DFT results

Ti2VSi6 (C222), neutral vacancy on the Ti sublattice (v_Ti), 36-atom cell, from the pure elements by r2SCAN meta-GGA → defect formation energy 4.06 eV
wolframite-type scandium tantalate, Ta-site Ga (Ga_Ta), 1 in 4 by AK13 → net μ_spin per cell 2 μ_B, largest local spin magnetic moment μ_spin 0.726 μ_B
Zr2NiP2(10-10) slab (P63/mmc), 9.7 Å film by HSE06 hybrid DFT (remark: doubtful: it includes the strain energy of another functional's geometry) → specific surface energy 2.33 J m⁻²
CuTeSe(0 0 1) slab (P213), 9.4 Å film by HSE06 hybrid DFT → vacuum work function 5.27 eV
Mn2FeGaC (P4/mmm), neutral vacancy on the Fe sublattice (V_Fe), 30-atom cell, from the pure elements by r²SCAN+rVV10 → defect formation energy 0.95 eV
Cd7HgSe7Te (Cm), neutral interstitial H (H_i), 32-atom cell, from the pure elements by DFT-LDA (remark: doubtful: it includes the strain energy of another functional's geometry) → defect formation energy 1.10 eV
LaRhAsO (P4/nmm), neutral vacancy on the As sublattice (V_As), 32-atom cell by r2SCAN meta-GGA → density of states within about 0.4 eV of the Fermi energy 0.345 states/eV per atom
TiRh3(0001) slab (P63/mmc), 10.8 Å film by rev-vdW-DF2 (remark: doubtful: it includes the strain energy of another functional's geometry) → specific surface energy 2.42 J m⁻²
ScTl2BiS4 (P2/m), Cd substituting for Bi, 1 in 4 by DFT (PBEsol) → ΔE_sub 0.31 eV
TiWCoPt (Pmmm), neutral vacancy on the Ti sublattice (V_Ti), 32-atom cell by r2SCAN meta-GGA → mean outward relaxation of the nearest neighbours around the defect -0.084 Å, maximum host-atom displacement 0.200 Å
Ba2OsHO6 (Cm), neutral vacancy on the O sublattice (V_O) (site 1 of 5), 30-atom cell by DFT (PBEsol) (remark: not the ground state) → net μ_spin per cell 2.979 μ_B, largest local spin magnetic moment μ_spin 0.412 μ_B
V2SiN2S2 (P-6m2), neutral Si antisite on the S site (Si_S), 28-atom cell by mBJ (remark: doubtful: the moment doesn't fit the electron count, so bands are partly filled on this k-mesh) → net μ_spin per cell 0.875 μ_B, largest local spin magnetic moment μ_spin 0.247 μ_B
Sn4PtS3Se7 (Cm), ultrathin sheet, 1 layer by HISS → calculated direct band gap 1.915 eV, orientationally averaged effective hole mass (harmonic average) 0.483 m_0
ZrNi2Si2 (I4/mmm), Zr-site Y (Y_Zr), 1 in 5 by DFT-LDA → density of states within about 0.4 eV of the Fermi energy 0.606 states/eV per atom
Ta2RuN3(10-10) slab (P-62m), 17.7 Å film by DFT (PBEsol) → calculated band gap E_g 0.00 eV
Lu6RuO12 (R-3), neutral interstitial F (F_i), 38-atom cell, from the pure elements by DFT (PBEsol) (remark: doubtful: a reported test of magnetic order or of stability may not show what is said of it) → defect formation energy -1.15 eV
U2Ir2Tl (P4/mbm) by HISS → density of states within about 0.4 eV of the Fermi energy 0.495 states/eV per atom, spin polarization near the Fermi level 9.82 %, largest local spin magnetic moment μ_spin 1.888 μ_B
Cu3Au5 (Amm2) by PET-MAD-S 1.6 (machine-learned potential) → E_form 0.01 eV per atom
PdAg3(1 0 0) slab (Pmmn), 4.7 Å film by DFT (PBEsol) → specific surface energy 1.15 J m⁻²
NaMg2InSe4 (I-42m) by DFT (PBEsol) → calculated band gap E_g 1.94 eV
Sn4GeS4Se (Cm), neutral Ge self-interstitial (Ge_i), 30-atom cell by WC → calculated E_gap (HOMO-LUMO) 0.000 eV
MoCoGa (I4mm), neutral vacancy on the Ga sublattice (V_Ga), 27-atom cell, from the pure elements by r2SCAN meta-GGA (remark: doubtful) → defect formation energy 2.29 eV
BiSbSSeTe (C2/m) by HSE06+D3(BJ) → calculated band gap E_g 0.17 eV
ZrPdAs (P63/mmc), Pd-site Zn (Zn_Pd), 1 in 12 by HSE06 hybrid DFT → calculated E_gap (HOMO-LUMO) 0.000 eV
Mg2OsRuO8 (P2) by vdW-DF2 (remark: doubtful: it includes the strain energy of another functional's geometry) → ΔE_mix vs. P2/c MgRuO4 and P2/c MgOsO4 -33.01 meV/atom
Zr3N2(11-20) slab (R3m), 4.8 Å film by DFT (PBEsol) → calculated band gap E_g 0.00 eV
ZrPd2Al5 (I4/mmm), (100) surface, 10.2 Å film by BEEF-vdW → calculated band gap E_g 0.00 eV
BaPbZr2O6 (Cm) by HSE06 hybrid DFT → calculated width of the largest electronic gap close to E_F 4.959 eV, calculated E_gap (HOMO-LUMO) 4.959 eV
Ti5Ni6Al(0 0 1) slab (Immm), 6.0 Å film by vdW-DF2 → density of states within about 0.2 eV of the Fermi energy 1.121 states/eV per atom
Ti3Mo2Al(1 0 1) slab (P4/mmm), 12.1 Å film by SCAN+rVV10 → vacuum work function 3.59 eV
Sc3AgAl3Ge2(10-10) slab (P-62m), 11.7 Å film by DFT-LDA (remark: doubtful: it includes the strain energy of another functional's geometry) → specific surface energy 1.38 J m⁻²
In2Al3As3Sb2 (Imm2), neutral Sb antisite on the Al site (Sb_Al) (site 3 of 3), 50-atom cell, from the pure elements by HSE06 hybrid DFT (remark: doubtful: it includes the strain energy of another functional's geometry) → defect formation energy 2.40 eV